Q: What does rigid-ion Morse (force field) give for a (001) slab of orthorhombic titanium dioxide (TiO2) (space group No. 62) (9.0 Å film) (remark: doubtful)?
A: The surface formation energy is 0.76 J m-2.
Measurements on TiO2 (rutile, P42/mnm) find a mean surface energy of 2.2 J/m² (calorimetry).

Task: estimate the PBE result for NiAs-type IrSn(10-10) surface (3.5 Å film) (remark: doubtful: it includes the strain energy of another functional's geometry).
Answer: surface formation energy 1.32 J m-2

Q: What does PET-OMat-S (machine-learned potential) give for a (10-10) slab of hexagonal dihafnium sulfide (Hf2S) (space group No. 194) (8.8 Å film)?
A: The surface formation energy is 1.86 J m-2.

Task: estimate the PBE result for tetragonal CeCo2Si2(100) surface (space group No. 139) (3.9 Å film) (remark: doubtful: it includes the strain energy of another functional's geometry).
Answer: surface formation energy 1.80 J m-2

Q: What does PET-OMat-S (machine-learned potential) give for tetragonal RhNiAl2(110) surface (space group No. 123) (8.4 Å film)?
A: The surface formation energy is 1.57 J m-2.

Q: What does PBEsol+D3 give for trigonal ordered HgS0.5Se0.5(11-20) surface (space group No. 156) (8.7 Å film)?
A: The surface formation energy is 0.37 J m-2.

Task: estimate the PBE result for orthorhombic TiNbSi4(110) surface (space group No. 22) (8.3 Å film) (remark: doubtful: it includes the strain energy of another functional's geometry).
Answer: surface formation energy 2.40 J m-2

Q: What does PBE give for a (001) slab of karrooite (magnesium dititanate) (space group No. 63) (5.1 Å film)?
A: The surface formation energy is 1.12 J m-2.